Calculated properties

At the r2SCAN+rVV10//rev-vdW-DF2 level, the surface reaction Al(CH₃)F_ads → Al(CH₃)_ads + F_ads on single-crystal W(110) (remark: this method puts whole depositions too far uphill) shows a reaction energy (each species adsorbed separately) of 0.19 eV.